Calculated properties

- free-standing (001) slab of polar orthorhombic (Pca21) ZrO2 with 7 cation layers, polar axis c, bare, faces named by its polarization as cut: LDA on r²SCAN+rVV10 geometries (remark: not checked against measurements) bulk energy difference ΔE, parent phase minus monoclinic (P21/c) phase 40.1 meV per cation
- diamond cubic Si [Fd-3m], interstitial Si, charge +1, spin 1/2, about C3v symmetry, nucleus: Si with 6 Si at 2.41 to 2.53 Å, part of the defect and with the most spin: DD-PBE0 on HSE06 geometries (remark: this charge is never the stable one; the isotropic part lacks core polarization) ²⁹Si isotropic hf coupling (A_xx + A_yy + A_zz)/3 -65.7 MHz, anisotropic ²⁹Si hyperfine constant b (A∥ = a + 2b) -25.7 MHz
- gas-phase ion-pair dissociation e⁻ + RuCl3 → RuCl2⁺ + Cl⁻ + e⁻: ωB97M-V//ωB97X-D3(BJ) (remark: not checked against measurements) thermodynamic threshold (T = 0 K) 8.48 eV
- Cu(dmap)2 adsorbed on Al-terminated θ-CuAl2(001) precovered with 15.9 Al per nm², 1.83 nm² cell, dmap: 1-dimethylamino-2-propoxide: rev-vdW-DF2 (remark: an adsorbed state may be short-lived) Δφ on adsorption -0.85 eV, maximum harmonic vibrational wavenumber of the adsorbate 3032 cm-1
- clean surface of InGaZnO4 in the amorphous phase, surface Ga atom (bonded to 3 O, and to N of the adsorbate; 1.9 Å below the adsorbate-free surface's top heavy atom) beside intact adsorbed Ta(NMe2)5, coverage 0.86 per nm²: PBEsol ΔSCF on r²SCAN+rVV10 geometries (remark: its lab check passed, but had no case like this; one small patch, and a learned potential made the glass; partly dissociated, with a bond stretched by over 18%; at best metastable, as a reacted form is lower; a bond of the surface opens) XPS chemical shift of Ga 2p3/2 from the substrate component -0.18 eV
- amorphous multicomponent oxide with In, Ga and Zn cations in a mole ratio of 3:2:1, O atom (bonded to 2 In and 1 Zn; 2.58 Å from the defect) at interstitial H (charge +1; as a hydroxyl; nearest metals In at 2.6 Å, Ga at 2.6 Å, In at 2.8 Å, In at 3.1 Å and In at 3.1 Å): LAK on r²SCAN geometries (remark: such values missed their lab check; a learned potential made the glass; includes a lasting rearrangement of the glass) ¹⁷O quadrupolar coupling constant C_Q 5.20 MHz
- AuCu3-type Pd3Sc, r2SCAN structure: LAK + Boltzmann transport with a constant mean free path (remark: the same calculation in r2SCAN missed its lab check) ordinary R_H at 295 K (low-field limit, negative if electron-like) 2.80 ×10⁻¹⁰ m³/C
- the transition state of the gas-phase reaction HfI4 + Si(OH)(CH3)(OSiH3)2 → Hf(OSi(CH3)(OSiH3)2)I3 + HI, singlet path; second reactant: a molecular model of a silanol beside a methyl; surface modeled: a low-k organosilicate: ωB97X-D3(BJ) (remark: another of the model's groups binds in the highest saddle, which may lie too low) length of the breaking Hf–I bond 3.03 Å, Hf–I Mayer BO (bond being broken) 0.52, length of the breaking H–O bond 1.52 Å, H–O Mayer BO (bond being broken) 0.14, r_Hf–O (forming bond) 2.03 Å, Mayer bond order between the bond-forming Hf and O atoms 0.79
- 4H-SiC, Cd replacing Si, in its lowest form at each charge: r2SCAN (remark: not checked against measurements) charge-state transition level (0/-1) referenced to the VBM 0.78 eV, rate of change with pressure of E_T − E_V for the (0/-1) level 3 meV/GPa, pressure coefficient of the depth of the (0/-1) charge transition level below the conduction band edge -1 meV/GPa
- gas-phase reaction InCp3 + H2O → InCp2(OH) + CpH: transition-state theory on r²SCAN-D4//PBE0-D3(BJ) (remark: not checked against measurements; the saddle lies below the separated products; the barrier from the reactants' complex may be much higher) log10 of the rate per molecule in s⁻¹ at a co-reactant partial pressure of 100 Pa and 200 °C 0.6, log10 of the rate per molecule in s⁻¹ at a co-reactant partial pressure of 100 Pa and 300 °C 0.7, log10 of the rate per molecule in s⁻¹ at a co-reactant partial pressure of 100 Pa and 400 °C 0.8
- C [Fd-3m], Sb on C's site, net spin 0 μB at charge +1 and 1 μB at charge 0: HSE06 (remark: from an extrapolated curve; such barriers missed their lab check, and real ones can be far lower) classical barrier to electron trapping by the defect in charge state +1, from configuration-coordinate curves 0.05 eV
- the aqueous conversion of [VO2(C2H4O2)(H2O)3]⁺ (distorted octahedral, singlet, ligand bound by 1 carboxyl O, protonated at carboxyl O) to [VO(C2H3O2)(OH)(H2O)2]⁺ (octahedral, singlet, ligand bound by 2 carboxyl O), balanced by liquid water; ligand, in any protonation state: acetate: PBE0-D3(BJ)/SMD//B3LYP-D4 with no outer waters (remark: not checked against measurements) standard Gibbs energy difference (products − reactants) at 25 °C 8.7 kJ mol⁻¹
- Zn_W in free-standing monolayer 2H-WSe2: dielectric-dependent range-separated hybrid r²SCAN (remark: such values missed their lab check) charge-state transition level (+1/0) referenced to the VBM 0.41 eV, charge-state transition level (+1/0) under the CBM 2.16 eV, CTL (+1/0) w.r.t. vacuum -5.35 eV, charge-state transition level (0/-1) referenced to the VBM 1.23 eV, charge-state transition level (0/-1) under the CBM 1.35 eV, CTL (0/-1) w.r.t. vacuum -4.54 eV
- Ta2O5 glass, one He atom, at one cell's lowest site, centred 2.55 Å from the nearest atom of the undisturbed glass, closest contact He to O 2.59 Å, at rest: r²SCAN+rVV10 (remark: a learned potential made the glass) guest harm. vib. freq. (highest, glass fixed) 250 cm-1, harmonic wavenumber ν̃ of the 2nd highest guest mode in a rigid glass matrix 160 cm-1, guest harm. vib. freq. (3rd highest, glass fixed) 110 cm-1
- gaseous RhH(EtCp)Cl(CO): ωB97X-D3(BJ) net dipole moment 5.44 D
- Ru(0001)-(2×2) with 0.25 ML of O in hcp sites, surface Ru atom (bonded to 9 Ru, and to N of the adsorbate; 1.2 Å below the adsorbate-free surface's top heavy atom) beside intact adsorbed BuNH2, coverage 0.99 per nm²: r²SCAN ΔSCF on r²SCAN+rVV10 geometries (remark: its lab check passed, but had no case like this) Ru 3d5/2 binding energy (referenced to the Fermi level, calibrated to one measured line) 279.70 eV, XPS chemical shift of Ru 3d5/2 from the substrate component -0.29 eV, initial-state part of BE(Ru 3d5/2) − BE(substrate Ru 3d5/2) -0.27 eV, final-state (screening) contribution to the Ru 3d5/2 binding energy shift from the substrate line -0.02 eV